DFT results

Calculations on the (110) surface of Hf5Se4 (I4/m) with DFT (r2SCAN) (remark: on (110), with the saddle 0.18 eV below the gas) yield an Ea(H2O(g) dissociative adsorption, r2SCAN) of 0.00 eV.

Calculations on the (10-11) facet of rhombohedral Ru3MnCu3CaO12 (R-3) with DFT (r2SCAN) (remark: on the first side of (10−11), with the saddle 0.91 eV below the gas) yield an Ea(H2O(g) dissociative adsorption, r2SCAN) of 0.00 eV.

With DFT (r2SCAN), we obtain for the (121) facet of monoclinic CoY4Se3 (P2/c) (remark: on (121), with the saddle 0.79 eV below the gas) an Ea(H2O(g) dissociative adsorption, r2SCAN) of 0.00 eV.

With DFT (r2SCAN), we obtain for the (321) surface of Nb4CrSi3 (I4/mcm) (remark: on (321), with the saddle 0.82 eV below the gas) an Ea(H2O(g) dissociative adsorption, r2SCAN) of 0.00 eV.

With DFT (r2SCAN), we obtain for the (100) facet of cubic BiInNb6 (Pm-3) (remark: on the Nb side of (100), with the saddle 0.71 eV below the gas) an Ea(H2O(g) dissociative adsorption, r2SCAN) of 0.00 eV.

Calculations on the (001) surface of B19 TiPd (Pmma) with DFT (r2SCAN) (remark: on (001), with the saddle 0.35 eV below the gas) yield an Ea(H2O(g) dissociative adsorption, r2SCAN) of 0.00 eV.

Calculations on the (0001) facet of hexagonal Hf5Ge3 (P6_3/mcm) with DFT (r2SCAN) (remark: on the Hf side of (0001), with the saddle 0.95 eV below the gas) yield an Ea(H2O(g) dissociative adsorption, r2SCAN) of 0.00 eV.

With DFT (r2SCAN), we obtain for the (010) facet of orthorhombic In2Lu (Cmmm) (remark: on (010), with the saddle 0.23 eV below the gas) an Ea(H2O(g) dissociative adsorption, r2SCAN) of 0.00 eV.

With DFT (r2SCAN), we obtain for the (001) surface of Y4Cu2AuSb8 (P-4m2) (remark: on the Y side of (001), O next to Y, H to Sb and Y) an Ea(H2O(g) dissociative adsorption, r2SCAN) of 0.06 eV, an energy barrier for H2O dissociation from the molecularly adsorbed state (r²SCAN) of 0.90 eV and an energy of the H2O dissociation transition state with the r2SCAN functional of 0.058 eV.

With DFT (r2SCAN), we obtain for the (11-21) facet of hexagonal SnCoU (P-62m) (remark: on the CoSn side of (11−21), with the saddle 0.47 eV below the gas) an Ea(H2O(g) dissociative adsorption, r2SCAN) of 0.00 eV.

Calculations on the (01-12) facet of rhombohedral Ti8C3N2 (R-3m) with DFT (r2SCAN) (remark: on the Ti2C side of (01−12), with the saddle 0.90 eV below the gas) yield an Ea(H2O(g) dissociative adsorption, r2SCAN) of 0.00 eV.

With DFT (r2SCAN), we obtain for the (010) facet of orthorhombic IrGd (Cmcm) (remark: on (010), with the saddle 0.81 eV below the gas) an Ea(H2O(g) dissociative adsorption, r2SCAN) of 0.00 eV.

Calculations on the (10-1) surface of La4GeAsTe2 (P2/m) with DFT (r2SCAN) (remark: on the La2GeTe side of (10−1), with the saddle 0.33 eV below the gas) yield an Ea(H2O(g) dissociative adsorption, r2SCAN) of 0.00 eV.

Calculations on the (013) facet of orthorhombic Ir2Fe (Immm) with DFT (r2SCAN) (remark: on (013), O next to Fe, H to Ir) yield an Ea(H2O(g) dissociative adsorption, r2SCAN) of 0.11 eV, an energy barrier for H2O dissociation from the molecularly adsorbed state (r²SCAN) of 0.71 eV, an energy of the H2O dissociation transition state with the r2SCAN functional of 0.11 eV and a r²SCAN co-adsorption energy of adjacent H2O fragments of -0.81 eV.

Calculations on the (010) facet of orthorhombic Sn5Ir3La2 (Ibam) with DFT (r2SCAN) (remark: on (010), with the saddle 0.31 eV below the gas) yield an Ea(H2O(g) dissociative adsorption, r2SCAN) of 0.00 eV.

With DFT (r2SCAN), we obtain for the (001) facet of tetragonal Hf3Ge2 (P4/mbm) (remark: on the Hf side of (001), with the saddle 1.11 eV below the gas) an Ea(H2O(g) dissociative adsorption, r2SCAN) of 0.00 eV.

With DFT (r2SCAN), we obtain for the (111) surface of Ni (Fm-3m) (remark: on (111)) an Ea(H2O(g) dissociative adsorption, r2SCAN) of 0.55 eV, an energy barrier for H2O dissociation from the molecularly adsorbed state (r²SCAN) of 0.92 eV, an energy of the H2O dissociation transition state with the r2SCAN functional of 0.55 eV and a r²SCAN co-adsorption energy of adjacent H2O fragments of -0.81 eV.

Calculations on the (10-10) facet of hexagonal Ru2B3 (P6_3/mmc) with DFT (r2SCAN) (remark: on (10−10), with the saddle 0.26 eV below the gas) yield an Ea(H2O(g) dissociative adsorption, r2SCAN) of 0.00 eV.

With DFT (r2SCAN), we obtain for the (110) facet of cubic ReTa3 (Fm-3m) (remark: on (110), with the saddle 0.54 eV below the gas) an Ea(H2O(g) dissociative adsorption, r2SCAN) of 0.00 eV.

With DFT (r2SCAN), we obtain for the (100) facet of thiospinel Ir2CuS4 (Fd-3m) (remark: on the second side of (100), O next to Ir, H to S) an Ea(H2O(g) dissociative adsorption, r2SCAN) of 0.16 eV and an energy of the H2O dissociation transition state with the r2SCAN functional of 0.164 eV.

Calculations on the (001) facet of monoclinic YLa4Te7 (Cm) with DFT (r2SCAN) (remark: on the first side of (001), with the saddle 0.14 eV below the gas) yield an Ea(H2O(g) dissociative adsorption, r2SCAN) of 0.00 eV.

With DFT (r2SCAN), we obtain for the (11-1) surface of NiPtGe2 (P21/m) (remark: on (11−1), O next to Ni, H to Pt) an Ea(H2O(g) dissociative adsorption, r2SCAN) of 0.51 eV, an energy barrier for H2O dissociation from the molecularly adsorbed state (r²SCAN) of 1.04 eV and an energy of the H2O dissociation transition state with the r2SCAN functional of 0.511 eV.

Calculations on the (10-10) surface of Nd7Ni5In6Ge3 (P-6) with DFT (r2SCAN) (remark: on the Nd side of (10−10), with the saddle 0.56 eV below the gas) yield an Ea(H2O(g) dissociative adsorption, r2SCAN) of 0.00 eV.

With DFT (r2SCAN), we obtain for the (10-13) facet of hexagonal Ni2Si3 (P6_3/mmc) (remark: on (10−13), with the saddle 0.32 eV below the gas) an Ea(H2O(g) dissociative adsorption, r2SCAN) of 0.00 eV.

With DFT (r2SCAN), we obtain for the (10-10) facet of GaTi2C MAX phase (remark: on (10−10), with the saddle 0.54 eV below the gas) an Ea(H2O(g) dissociative adsorption, r2SCAN) of 0.00 eV.

Calculations on the (110) surface of Sr2Cu9Al (Cmmm) with DFT (r2SCAN) (remark: on the SrCu side of (110), with the saddle 0.83 eV below the gas) yield an Ea(H2O(g) dissociative adsorption, r2SCAN) of 0.00 eV.

With DFT (r2SCAN), we obtain for the (110) surface of GdTl (P4/mmm) (remark: on (110), with the saddle 0.17 eV below the gas) an Ea(H2O(g) dissociative adsorption, r2SCAN) of 0.00 eV.

Calculations on the (110) facet of monoclinic GaAu11Sr (C2/m) with DFT (r2SCAN) (remark: on the SrAu3 side of (110), O next to Sr, H to Au) yield an Ea(H2O(g) dissociative adsorption, r2SCAN) of 0.08 eV, an energy barrier for H2O dissociation from the molecularly adsorbed state (r²SCAN) of 0.97 eV and an energy of the H2O dissociation transition state with the r2SCAN functional of 0.08 eV.

Calculations on the (11-20) facet of trigonal GaCu2Sc3 (P-3m1) with DFT (r2SCAN) (remark: on (11−20), with the saddle 1.13 eV below the gas) yield an Ea(H2O(g) dissociative adsorption, r2SCAN) of 0.00 eV.

With DFT (r2SCAN), we obtain for the (112) facet of famatinite-type Cu3SbSe4 (remark: on the Cu3Sb side of (112), O next to Sb, H to Se) an Ea(H2O(g) dissociative adsorption, r2SCAN) of 0.98 eV, an energy barrier for H2O dissociation from the molecularly adsorbed state (r²SCAN) of 1.27 eV and an energy of the H2O dissociation transition state with the r2SCAN functional of 0.98 eV.

With DFT (r2SCAN), we obtain for the (0001) facet of hexagonal AlFe2Tm (P6_3/mmc) (remark: on (0001), with the saddle 0.73 eV below the gas) an Ea(H2O(g) dissociative adsorption, r2SCAN) of 0.00 eV.

With the study of a molecule's splitting in DFT (r²SCAN, on a path from the gas that only a learned potential relaxed), we obtain for the (31-1) facet of monoclinic Nb2Zr2C3 (C2/m) (remark: on (31−1)) an Ea(H2O(g) dissociative adsorption, r2SCAN) of 0.00 eV.